Calculated properties

[HSE06+D3] CH7P7O4 in Pc, -1% biaxial strain in the (100) plane (remark: doubtful): hole mass (harmonic mean over directions) = 1.427 m_e